DFT results

[DFT-LDA] manganese carbide (Mn2C) (Pnnm): theoretical energy gap = 0.00 eV
[HSE] cubic BaF2 (Fm-3m), +1.6% biaxial strain in the (110) plane, other dimensions held: theoretical energy gap = 8.63 eV [observed: unstrained BaF2 (cubic fluorite, Fm-3m): band gap = 11.0 eV]
[DFT-LDA] ordered Sr0.5Ca0.5CdSn (P3m1): theoretical energy gap = 0.00 eV
[HISS] zinc oxide (ZnO), +2% [11-20] uniaxial strain, lateral dimensions fixed: theoretical energy gap = 3.41 eV [observed: unstrained ZnO (P63mc): band gap = 3.2 eV (300 K)]
[HSE] intermetallic AgCu2Sn (Ama2): theoretical energy gap = 0.00 eV
[HSE] ordered Au2Sn0.5Si0.5Bi2 (Pm), (001) in-plane biaxial strain of +0.75%: theoretical energy gap = 0.00 eV
[HISS] Heusler Ru2SnZr (remark: doubtful): theoretical energy gap = 0.83 eV
[DFT-LDA] CsSrCl3 (P4/mbm): theoretical energy gap = 4.76 eV